Calculated properties

1. LuCuO₃ in Pnma: DFT (r2SCAN) shear modulus 70 GPa, Young's modulus 182 GPa
2. Ti2Ni3Zn in P63/mmc: DFT (r2SCAN) shear modulus 71 GPa, Young's modulus 187 GPa
3. LiNb₈O₁₀ in I4₁/amd: DFT (r2SCAN) shear modulus 68 GPa, Young's modulus 181 GPa
4. K3Eu(PO4)2 in P21/m: DFT (r2SCAN) shear modulus 31 GPa, Young's modulus 79 GPa